First-principles data

Ti2Ru3Bi2 (R3m) / mTASK / electron effective mass m*: 0.48 mₑ